Simulation summary

HSE06 on r²SCAN geometries predicts that a Ga atom (bonded to 4 O at 1.81 to 1.90 Å) in amorphous ternary oxide containing indium and gallium in a mole ratio of 1 to 5 (defect-free, quenched sample 7) (remark: such values missed their lab check; a learned potential made the glass) has a gallium-71 quadrupolar coupling C_Q of 15.9 MHz.
LAK on r²SCAN geometries gives a Ga atom (bonded to 4 O; 2.82 Å from the defect) at interstitial H (charge -1; as H on metal; nearest metals Ga at 1.6 Å, In at 2.5 Å, Ga at 2.7 Å, Ga at 2.8 Å and In at 3.5 Å) in amorphous ternary oxide containing indium and gallium in a mole ratio of 1 to 2 (remark: such values missed their lab check; a learned potential made the glass; usually not the lowest form at this charge; includes a lasting rearrangement of the glass) a gallium-71 quadrupolar coupling C_Q of -14.6 MHz.
r²SCAN predicts that a Ga atom (neighbours O at 1.82, 1.86 and 1.90 Å; H at 1.58 Å; nearest metal Ga at 2.96 Å; 1.58 Å from the defect) at an O vacancy holding one H (charge +1; as H on metal; the missing O was bonded to 1 Ga and 2 Zn; nearest metals Ga at 1.7 Å, Zn at 2.0 Å, Zn at 2.1 Å, Ga at 3.0 Å and Zn at 3.4 Å) in amorphous ternary oxide containing gallium and zinc in a mole ratio of 1 to 2 (remark: such values missed their lab check; a learned potential made the glass) has a gallium-71 quadrupolar coupling C_Q of -16.8 MHz and a η (EFG) of 0.88.
r²SCAN predicts that a Ga atom (bonded to 4 O at 1.83 to 1.85 Å) in amorphous ternary oxide containing gallium and zinc in a mole ratio of 5 to 1 (defect-free, quenched sample 8) (remark: such values missed their lab check; a learned potential made the glass) has a gallium-71 quadrupolar coupling C_Q of -18.6 MHz and a η (EFG) of 0.05.